Task: estimate the r²SCAN result for NaCrP2S6 [Fdd2].
Answer: cell volume per atom 23.7 A^3/atom

Q: What does r²SCAN+rVV10 give for Y2ZrS5 [Pnma]?
A: The cell volume per atom is 20.2 A^3/atom.

Q: What does r²SCAN give for Cs2IF [R-3m]?
A: The net spin moment is 0.00 Bohr magnetons per atom.

Q: What does r²SCAN give for MoGa2Si [P4/nmm]?
A: The computed energy band gap is 0.00 eV.